{"formula": "SiH₂I₂ adsorbed on α-cristobalite SiO₂(101) with 4.9 Si-CH₃ per nm²", "case": "molecular adsorption, coverage 0.61 nm⁻²", "xc": "r2SCAN+rVV10", "remark": "not checked against measurements", "Ead (negative values indicate attraction to the surface) [eV]": -0.38}
{"formula": "AlMe2Cl adsorbed on Si(100)-(2×1), with one Cl on each dimer atom", "case": "coverage 0.85 per nm², intact", "xc": "rev-vdW-DF2//r2SCAN+rVV10", "remark": "not checked against measurements; counts from the monomer, though the vapour can be largely dimers; at best metastable, as a reacted form is lower in r2SCAN+rVV10", "Ead (negative values indicate attraction to the surface) [eV]": -0.36}
{"formula": "HfCp2Cl2 adsorbed on amorphous HfO2 with 6.7 OH per nm²", "case": "molecular adsorption, coverage 0.84 nm⁻²", "xc": "RPBE-D3//r2SCAN+rVV10", "remark": "not checked against measurements; one small patch, and a learned potential made the glass", "Ead (negative values indicate attraction to the surface) [eV]": -1.39}
{"formula": "GaCl₃ on a (2×2)-O overlayer at hcp hollows on Ru(0001), θ_O = 1/4 ML", "case": "molecular adsorption, coverage 0.99 nm⁻²", "xc": "rev-vdW-DF2", "remark": "not checked against measurements; counts from the monomer, though the vapour can be largely dimers; at best metastable, as a reacted form is lower in r2SCAN+rVV10", "Ead (negative values indicate attraction to the surface) [eV]": -1.74}
{"formula": "HF adsorption complex on hydroxylated α-Al₂O₃(0001) (5.1 terminal OH/nm², 5.1 bridging OH/nm²)", "case": "molecular adsorption, coverage 0.73 nm⁻²", "xc": "r2SCAN+rVV10", "remark": "not checked against measurements; at best metastable, as a reacted form is lower in r2SCAN+rVV10", "Ead (negative values indicate attraction to the surface) [eV]": -0.92}
{"formula": "AlH₃(N(CH₃)₃) on Cu(111)", "xc": "optB88-vdW//rev-vdW-DF2", "remark": "the same calculation in rev-vdW-DF2 missed its lab check", "adsorption energy, with more negative values meaning stronger binding [eV]": -1.51, "formation energy relative to Al(s), CH₄(g), NH₃(g) and H₂(g) [eV]": 0.87}
{"formula": "acetic acid adsorbed on bare monoclinic ZrO2(-111)", "case": "molecular adsorption, coverage 0.75 nm⁻²", "xc": "RPA+rSE@PBEsol//r2SCAN+rVV10", "remark": "not checked against measurements; at best metastable, as a reacted form is lower in r2SCAN+rVV10", "Ead (negative values indicate attraction to the surface) [eV]": -1.45}
{"formula": "SiH₄ adsorbate on a clean TiO₂(001) substrate (anatase phase)", "case": "molecular adsorption, coverage 0.78 nm⁻²", "xc": "RPBE-D3//r2SCAN+rVV10", "remark": "not checked against measurements; the real surface's reconstruction is left out; at best metastable, as a reacted form is lower in r2SCAN+rVV10", "Ead (negative values indicate attraction to the surface) [eV]": -0.72}
{"formula": "imidazole adsorbed on amorphous Si3N4 with 4.3 NH2 and 4.3 NH per nm²", "case": "molecular adsorption, coverage 0.86 nm⁻²", "xc": "r2SCAN+rVV10", "remark": "not checked against measurements; one small patch, and a learned potential made the glass; the surface is metastable, as it has a lower form", "Ead (negative values indicate attraction to the surface) [eV]": -0.96}
{"formula": "SiHMe3 adsorbed on bare Si0.5Ge0.5(100), with buckled dimers (p(2×2))", "case": "coverage 0.82 per nm², intact", "xc": "RPBE-D3//r2SCAN+rVV10", "remark": "the same calculation in r2SCAN+rVV10 missed its lab check; one random arrangement of the alloy", "Ead (negative values indicate attraction to the surface) [eV]": -0.66}
{"formula": "TiCl₄/Mo(110), clean surface", "case": "molecular adsorption, coverage 0.89 nm⁻²", "xc": "rev-vdW-DF2", "remark": "the same calculation in r2SCAN+rVV10 missed its lab check; partly dissociated, with a bond stretched by over 18%; at best metastable, as a reacted form is lower in r2SCAN+rVV10", "Ead (negative values indicate attraction to the surface) [eV]": -3.58}